First-principles data

amorphous SiO₂ with 4.1 × 10¹⁴ OH groups/cm², reaction O-H* + O-Pd(acac)* → (O)2Pd* + Hacac (later ligand exchange; following O-H* + Pd(acac)2 → O-Pd(acac)* + Hacac; the grafted Pd is bonded to one O and one OH of the surface), 1.45 nm² surface cell / transition-state theory on HSE06-D3(BJ)//r2SCAN+rVV10 with a ωB97M-V cluster correction (remark: r2SCAN+rVV10 missed its lab check on barriers; may be largely strain; one patch of a glass that a learned potential made; the products lie above the transition state) / log10 of the forward rate constant in s⁻¹ from the reactant state at 100 °C: -0.6 / log10 of the forward rate constant in s⁻¹ from the reactant state at 200 °C: 2.2 / log10 of the forward rate constant in s⁻¹ from the reactant state at 300 °C: 4.1 / log10 of the forward rate constant in s⁻¹ from the reactant state at 400 °C: 5.4